Calculated properties

| Formula | Case | Theory | Remark | Relative energy (polar phase set to zero) [meV per 4-atom cell] |
|---|---|---|---|---|
| single layer of SnS-type SnSe | at +4% strain along the zigzag axis with the other axis held, in a form with the polar displacement turned along the zigzag axis, on the polar form's lattice | PBEsol | not checked against measurements; the polar form is unstable | -15.78 |